When ScYAl2N4 in Cmmm (at 6 GPa) is calculated with r2SCAN, the calculated smallest direct gap is 1.199 eV.